DFT results

Task: estimate the r²SCAN+rVV10//rev-vdW-DF2 result for decomposition of chemisorbed HI into hydrogen and iodine adatoms on Mo(321) pre-covered with 6.3 iodine atoms per nm² (1.11 nm² of surface per periodic cell) (remark: the same calculation in rev-vdW-DF2 missed its lab check on clean surfaces' barriers).
Answer: transition-state energy relative to the separately adsorbed products 2.13 eV